1. monoclinic W2Pt4Ni3 (C2/m), uniaxially strained by -2.4% along [100]: r²SCAN maximum first-shell bond length around platinum 2.760 Å, average lateral strain 0.857 %
2. monoclinic Cd4AtI7 (Cm): r²SCAN (remark: doubtful: it includes the strain energy of another functional's geometry) ΔEf -0.87 eV per atom
3. orthorhombic Cs2Te3 (Cmc21), uniaxially strained by -2% along [100]: r²SCAN me* 0.44 m₀
4. Pd2AgCu3 (Fddd): BEEF-vdW volume per atom 14.6 A^3/atom